Calculated properties

At the DFT-PBEsol level, Mn3Mo2Si in No. 166 (on the lattice of Nb2Mn3Si) shows a theoretical energy gap of 0.00 eV. According to DFT-r2SCAN, WN2 in No. 227 (+2.4% biaxial strain in the (001) plane) has a frequency of the lowest Γ-point optical mode (negative values denote imaginary frequencies) of 95.27 cm^-1, a directionally averaged lattice thermal conductivity κ_L at room temperature of 6.408 W m⁻¹ K⁻¹, a lattice contribution to the thermal conductivity normal to the c axis at room temperature of 6.745 W m⁻¹ K⁻¹, a c-axis phonon thermal conductivity κ_ph at room temperature of 5.735 W m⁻¹ K⁻¹ and a lattice thermal conductivity (κ_xx + κ_yy + κ_zz)/3 at room temperature with one isotope per element of 6.420 W m⁻¹ K⁻¹. According to r2SCAN-L, Cd5Pt in No. 187 has a theoretical energy gap of 0.00 eV. According to DFT-r2SCAN, ZnCu2GeTe3S in No. 8 has a frequency of the lowest Γ-point optical mode (negative values denote imaginary frequencies) of 59.29 cm^-1. According to WC, Cd3HgS2Te2 in No. 156 has an E_f of -0.38 eV atom⁻¹. According to DFT-r2SCAN, Sc4Se3STe2 in No. 5 (-1% biaxial strain in the (010) plane) has an ε_s of 20.1. According to DFT-PBEsol, BeHg2MgTe4 in No. 115 has a directionally averaged hole effective mass (harmonic mean) of 0.146 mₑ, a G_H of 15.72 GPa, an isotropic Young's modulus in the Voigt–Reuss–Hill (VRH) scheme of 42.15 GPa, a stiffness matrix element C11 of 68.73 GPa and a stiffness matrix element C12 of 24.83 GPa. At the rev-vdW-DF2 level, orthorhombic SnPd shows a N(E) within ~0.2 eV of E_F of 0.266 states/eV per atom.